DFT results

CoAl intermetallic in No. 221, one F atom captured by the Co monovacancy, F coordinated by 1 Co and 4 Al
functional: PBEsol on rescaled r2SCAN geometries
remark: not checked against measurements; run without spin, though r2SCAN would give the crystal moments
vacancy trapping energy of interstitial fluorine neglecting zero-point energy (positive when trapping is favorable): 2.69 eV
trapping energy of interstitial fluorine at the vacancy (positive if trapping is favourable, including r2SCAN zero-point energy): 2.73 eV

Ru in P63/mmc, F trapped at a vacancy, F next to 3 Ru
functional: PBEsol on rescaled r2SCAN geometries
remark: not checked against measurements
vacancy trapping energy of interstitial fluorine neglecting zero-point energy (positive when trapping is favorable): 4.53 eV
trapping energy of interstitial fluorine at the vacancy (positive if trapping is favourable, including r2SCAN zero-point energy): 4.58 eV

titanium nitride (TiN) in No. 225, one F atom captured by the N monovacancy, F coordinated by 6 Ti and 12 N
functional: r2SCAN+rVV10 on rescaled r2SCAN geometries
remark: not checked against measurements
vacancy trapping energy of interstitial fluorine neglecting zero-point energy (positive when trapping is favorable): 5.72 eV
trapping energy of interstitial fluorine at the vacancy (positive if trapping is favourable, including r2SCAN zero-point energy): 5.78 eV

TiSi2 in Fddd, F trapped at a vacancy of Ti, F next to 1 Si and 1 Ti
functional: RPBE on rescaled r2SCAN geometries
remark: not checked against measurements
vacancy trapping energy of interstitial fluorine neglecting zero-point energy (positive when trapping is favorable): 1.82 eV
trapping energy of interstitial fluorine at the vacancy (positive if trapping is favourable, including r2SCAN zero-point energy): 1.82 eV

Al3Sc intermetallic in No. 221, one F atom captured by the Sc monovacancy, fluorine with 3 Al in its first coordination shell
functional: r2SCAN
remark: not checked against measurements
vacancy trapping energy of interstitial fluorine neglecting zero-point energy (positive when trapping is favorable): 0.93 eV
vacancy trapping energy of interstitial fluorine with zero-point correction (positive when trapping is favorable): 0.93 eV

hafnium nitride (HfN) in No. 225, one F atom captured by the N monovacancy, fluorine with 6 Hf in its first coordination shell
functional: r2SCAN+rVV10 on rescaled r2SCAN geometries
remark: not checked against measurements
vacancy trapping energy of interstitial fluorine neglecting zero-point energy (positive when trapping is favorable): 2.14 eV
trapping energy of interstitial fluorine at the vacancy (positive if trapping is favourable, including r2SCAN zero-point energy): 2.22 eV

Ta in Im-3m, F trapped at a vacancy, F next to 5 Ta
functional: PBEsol on rescaled r2SCAN geometries
remark: not checked against measurements
vacancy trapping energy of interstitial fluorine neglecting zero-point energy (positive when trapping is favorable): 2.13 eV
trapping energy of interstitial fluorine at the vacancy (positive if trapping is favourable, including r2SCAN zero-point energy): 2.15 eV

ruthenium silicide (RuSi) in No. 221, one F atom captured by the Si monovacancy, F coordinated by 8 Ru and 6 Si
functional: r2SCAN+rVV10 on rescaled r2SCAN geometries
remark: not checked against measurements
vacancy trapping energy of interstitial fluorine neglecting zero-point energy (positive when trapping is favorable): 2.89 eV
trapping energy of interstitial fluorine at the vacancy (positive if trapping is favourable, including r2SCAN zero-point energy): 2.93 eV